Calculated properties

Sc2Pd5Al (Pbam), Pd-site Cd (next to 2 Al, 7 Pd and 4 Sc), 1 in 20
functional: MACE-MPA-0 (machine-learned potential)
energy of substitution: 1.71 eV

GaGeSe (R-3m)
functional: LDA
lowest optical phonon frequency at Γ (imaginary shown as negative): 44.79 cm^-1

Sc2Cu4Ni2Ge (C2/m)
functional: SevenNet-0 (machine-learned potential)
Voigt–Reuss–Hill shear modulus: 29.28 GPa
isotropic Young's modulus in the Voigt–Reuss–Hill (VRH) scheme: 81.07 GPa
ω_max(Γ) of the simulation cell: 329.0 cm^-1
mixing energy relative to Sc2Ni6Ge and Sc2Cu6Ge in the C2/m structure: -26.19 meV atom⁻¹
Poisson's ratio (Voigt–Reuss–Hill average): 0.385
v_L (polycrystal): 4.730 km/s

InBi4Se7 (P-3m1), neutral Bi vacancy (site 1 of 2), 36-atom cell, from the pure elements
functional: HSE06+D3(BJ)
remark: doubtful: it includes the strain energy of another functional's geometry
formation energy E_f: 0.17 eV

HfSe3, Se-site S (3-fold site) in a sheet, 1 in 48
functional: HSE06
remark: doubtful: it includes the strain energy of another functional's geometry
energy of substitution: -0.15 eV

Ti3MoPt (Cmcm), (001) surface, 6.6 Å film
functional: LDA
electronic DOS in a window of about ±0.2 eV centered on the Fermi energy: 0.991 states/eV per atom

BaSe2S (P-421m), K substituting for Ba, 1 in 8
functional: HSE06
remark: doubtful: it includes the strain energy of another functional's geometry
energy of substitution: 3.36 eV

Mg2NbIr (F-43m)
functional: PBEsol
lowest optical phonon frequency at Γ (imaginary shown as negative): 141.5 cm^-1

Ge2Te2S (Cmc21), (100) surface, 7.7 Å film
functional: r²SCAN
E_vac − E_F: 5.17 eV

Fr3KBr3Cl (Amm2)
functional: PBEsol
remark: doubtful
harmonic mean of the directional hole effective masses: 1.178 m_0

URhAl (P-62m), Ir substituting for Rh (next to 6 Al and 3 U), 1 in 9
functional: LDA
remark: doubtful: it includes the strain energy of another functional's geometry
energy of substitution: -0.21 eV

Rh5Co7 (P3m1)
functional: PBEsol+SOC
electronic DOS in a window of about ±0.4 eV centered on the Fermi energy: 1.237 states/eV per atom
maximum spin magnetic moment on a single atom: 1.881 μB
largest magnitude of the atomic orbital moment μ_L: 0.096 μB

Ba2Ca2PBiO (I4mm), neutral interstitial Ca, 35-atom cell, from the pure elements
functional: PBEsol
formation energy E_f: 1.92 eV

MgCdCu2O4 (Cmmm)
functional: SevenNet-0 (machine-learned potential)
volume: 10.6 Å^3/atom

HfSnTaSe6 (R3)
functional: HSE06+D3(BJ)
remark: doubtful: it includes the strain energy of another functional's geometry
mixing energy relative to Hf2TaSe6 and Sn2TaSe6 in the R-3 structure: 11.97 meV atom⁻¹

Ti2WIn (P4/mmm), neutral vacant W site, 32-atom cell, from the pure elements
functional: r²SCAN
formation energy E_f: 2.20 eV